Calculated properties

PET-OMat-S (machine-learned potential) run on ordered Cd0.5Zn0.5Ga3 in No. 123 (remark: without LO-TO splitting) finished: top zone-centre optical mode = 139 1/cm
PBEsol run on BaNi2Ga2 in I4/mmm (remark: without LO-TO splitting) finished: top zone-centre optical mode = 197 1/cm
MACE-MPA-0 (machine-learned potential) run on ordered SrNiSi2.5Ge0.5 in No. 38, at 2 GPa (remark: without LO-TO splitting) finished: top zone-centre optical mode = 344 1/cm
r2SCAN run on cesium zirconium selenide (Cs2ZrSe3) in No. 63 (remark: without LO-TO splitting) finished: top zone-centre optical mode = 294 1/cm
HSE06 run on CdPo in No. 216 (remark: without LO-TO splitting) finished: top zone-centre optical mode = 119 1/cm
r2SCAN run on Ag2CdSnTe3Se in Cm (remark: without LO-TO splitting) finished: top zone-centre optical mode = 204 1/cm
GFN1-xTB (tight binding) run on Ru, -1% strain applied along the [1-100] axis (remark: without LO-TO splitting) finished: top zone-centre optical mode = 195 1/cm
PET-OMat-S (machine-learned potential) run on ordered Sn1.5Si1.5C in No. 156 (remark: without LO-TO splitting) finished: top zone-centre optical mode = 787 1/cm
PBEsol run on TaNi intermetallic in No. 123 (remark: without LO-TO splitting) finished: top zone-centre optical mode = 225 1/cm
PBEsol run on Au3GeS4 in No. 121 (remark: without LO-TO splitting) finished: top zone-centre optical mode = 324 1/cm
r2SCAN+D4 run on potassium silver fluoride (KAgF2) in No. 194 (remark: without LO-TO splitting) finished: top zone-centre optical mode = 355 1/cm
PBEsol run on Ba4As2HBr in No. 166, under biaxial strain of +3% in the (0001) plane (remark: without LO-TO splitting) finished: top zone-centre optical mode = 542 1/cm